Simulation summary

Calculations on a two-dimensional (2D) nanosheet of Ge2SeTe (-0.75% biaxial strain in its plane) with N12-SX (remark: doubtful: it relaxed to a cell whose proportions differ from the given one's by over 8%) yield an electron affinity of 3.10 eV.